DFT results

- bilayer MoSSe along the AbA BcB → AbA CaC sliding path (bottom layer S-Mo-Se, top layer Se-Mo-S, read upward), biaxial strain of +2%, stacking sequence read from the bottom up, capital letters denote anions: r2SCAN+rVV10 (remark: not checked against measurements) sliding barrier per area ΔE/A 1.551 meV/Å^2, maximum interlayer shear stress 412 MPa, 2D elastic stiffness c11 (single layer) 114.5 N/m, 2D elastic stiffness c12 (single layer) 28.1 N/m